When orthorhombic ScVSi2 (space group No. 51) (5 GPa) is calculated with PBEsol, the average DOS within approximately ±0.2 eV of the Fermi level is 0.884 states/eV per atom.
We ran WC on Si2GeSn (space group P3m1) (-2.25% uniaxial strain along [1-100]) and found that its average DOS within approximately ±0.2 eV of the Fermi level is 0.127 states/eV per atom, its energy relative to the unstrained structure is 3.212 meV per atom and its longitudinal stress in uniaxial tension (+) or compression (−) is -1.823 GPa.
When cubic Li2HgBi (space group No. 216) is calculated with AM05, the average DOS within approximately ±0.2 eV of the Fermi level is 0.552 states/eV per atom and the average vF is 5.584 10⁵ m/s.
When tetragonal SiAl7 (space group No. 123) is calculated with r2SCAN, the average DOS within approximately ±0.2 eV of the Fermi level is 0.379 states/eV per atom.
When tetragonal LaYCu2Sb4 (space group No. 99) (under biaxial strain of +2.4% in the (110) plane) is calculated with revPBE, the average DOS within approximately ±0.2 eV of the Fermi level is 0.303 states/eV per atom.
We ran PBE on monoclinic TaNbW2 (space group No. 10) (under biaxial strain of +2% in the (001) plane) and found that its average DOS within approximately ±0.2 eV of the Fermi level is 0.695 states/eV per atom.
When orthorhombic Ti3Ru2Al3 (space group No. 25) (-0.8% [100] uniaxial strain) is calculated with PBEsol, the average DOS within approximately ±0.2 eV of the Fermi level is 0.821 states/eV per atom, the electron spin polarization in an energy window around EF is -0.41 % and the max. atomic spin moment ms is 0.045 Bohr magnetons.
When tetragonal MnCuGa2 (space group No. 123) is calculated with PBE, the average DOS within approximately ±0.2 eV of the Fermi level is 0.380 states/eV per atom, the average vF is 5.117 10⁵ m/s, the electron spin polarization in an energy window around EF is 19.02 % and the max. atomic spin moment ms is 2.395 Bohr magnetons.
We ran PBE+D3(BJ) on monoclinic TaMoS4 (space group No. 6) (under biaxial strain of +1.2% in the (001) plane) and found that its average DOS within approximately ±0.2 eV of the Fermi level is 0.433 states/eV per atom, its energy relative to the unstrained structure is 3.787 meV per atom and its ⟨σ∥⟩ (tension positive) is 3.042 GPa.
We ran PBEsol on rhombohedral Sb (space group R-3m) (remark: doubtful) and found that its average DOS within approximately ±0.2 eV of the Fermi level is 0.070 states/eV per atom.
We ran PBEsol on AlB2-type HfB2 (space group P6/mmm) (+1.6% uniaxial strain along [0001], other dimensions held) and found that its average DOS within approximately ±0.2 eV of the Fermi level is 0.100 states/eV per atom, its energy relative to the unstrained structure is 3.406 meV per atom and its longitudinal stress in uniaxial tension (+) or compression (−) is 7.189 GPa.
When PdCuAuIn (space group F-43m) (at 5 GPa) is calculated with PBE, the average DOS within approximately ±0.2 eV of the Fermi level is 0.324 states/eV per atom and the average vF is 11.32 10⁵ m/s.
When β-NiS is calculated with r2SCAN, the average DOS within approximately ±0.2 eV of the Fermi level is 0.471 states/eV per atom.
We ran rSCAN on Ca3Y3Sn2 (space group Pmmm) (on the lattice of Ca3La3Sn2) and found that its average DOS within approximately ±0.2 eV of the Fermi level is 1.029 states/eV per atom.
When orthorhombic TiVSi4 (space group No. 22) is calculated with SCAN, the average DOS within approximately ±0.2 eV of the Fermi level is 0.308 states/eV per atom.
When tetragonal Nb3Mo3C4 (space group No. 99) (under biaxial strain of -1.6% in the (001) plane) is calculated with PBEsol, the average DOS within approximately ±0.2 eV of the Fermi level is 0.498 states/eV per atom, the energy relative to the unstrained structure is 13.16 meV per atom and the ⟨σ∥⟩ (tension positive) is -10.94 GPa.
We ran WC on trigonal LiBSe2 (space group No. 156) (same cell size and shape as LiBS2) and found that its average DOS within approximately ±0.2 eV of the Fermi level is 0.173 states/eV per atom and its average vF is 3.133 10⁵ m/s.
When orthorhombic WC (space group No. 63) (-2.4% [100] uniaxial strain) is calculated with PBEsol, the average DOS within approximately ±0.2 eV of the Fermi level is 0.422 states/eV per atom, the average vF is 7.266 10⁵ m/s, the energy relative to the unstrained structure is 10.78 meV per atom and the longitudinal stress in uniaxial tension (+) or compression (−) is -12.41 GPa.
We ran PBEsol on rhombohedral Li2PtPdZn4 (space group No. 166) (-1% [11-20] uniaxial strain) and found that its average DOS within approximately ±0.2 eV of the Fermi level is 0.294 states/eV per atom, its energy relative to the unstrained structure is 0.350 meV per atom and its longitudinal stress in uniaxial tension (+) or compression (−) is -0.390 GPa.
We ran PBE on TaV2 Laves phase (space group No. 227) (-1.5% [001] uniaxial strain) (remark: doubtful: the average over energy may be far from the value at the Fermi level itself, and can even change the other way) and found that its average DOS within approximately ±0.2 eV of the Fermi level is 1.340 states/eV per atom.
We ran RPBE on PbSi3C2Ge2 (space group Cm) (+1% biaxial strain in the (001) plane, other dimensions held) and found that its average DOS within approximately ±0.2 eV of the Fermi level is 0.255 states/eV per atom.
We ran PBE on RuCo (space group R-3m) (remark: not the ground state) and found that its average DOS within approximately ±0.2 eV of the Fermi level is 1.267 states/eV per atom, its average vF is 4.341 10⁵ m/s, its electron spin polarization in an energy window around EF is -19.73 % and its max. atomic spin moment ms is 1.100 Bohr magnetons.
When hexagonal WReS4 (space group No. 187) is calculated with PW91, the average DOS within approximately ±0.2 eV of the Fermi level is 0.512 states/eV per atom, the electron spin polarization in an energy window around EF is 20.34 % and the max. atomic spin moment ms is 0.442 Bohr magnetons.
We ran LDA on tetragonal Mg2PbSbBr3 (space group No. 123) and found that its average DOS within approximately ±0.2 eV of the Fermi level is 0.139 states/eV per atom.